Computed values

Ba5Se4Br [Immm]
functional: r²SCAN+rVV10
colour CIELAB (L*): 38
colour CIELAB (a*): -2
colour CIELAB (b*): -10
colour CIELAB (C*): 11

In₅Sn [#12]
functional: DFT-r2SCAN
colour CIELAB (L*): 94
colour CIELAB (a*): 0.00
colour CIELAB (b*): -1
colour CIELAB (C*): 1

BaMg₂Zn₆ [#71]
functional: DFT-r2SCAN
colour CIELAB (L*): 85
colour CIELAB (a*): 0.00
colour CIELAB (b*): -3
colour CIELAB (C*): 3

HfGa₄Al [#11]
functional: DFT-r2SCAN
colour CIELAB (L*): 86
colour CIELAB (a*): -1
colour CIELAB (b*): 0.00
colour CIELAB (C*): 1